Formula  Space group  Case  Method  Remark  Result
dimanganese phosphide  P4/nmm  -  HSE06  not the ground state; doubtful  elastic constant C44 44.89 GPa; Poisson's ratio (Hill average) 0.220
Y3GaSe2  Immm  -2% biaxial strain in the (001) plane  MS-B86bl  -  density of states within about 0.2 eV of the Fermi level 0.200 states/eV per atom
Ag5In  P-6m2  -  LDA  -  volume 17.1 Å³ per atom
TaWGeSi3  P4mm  -  HSE06  -  lowest optical phonon at the zone centre (negative if imaginary) 141.1 cm⁻¹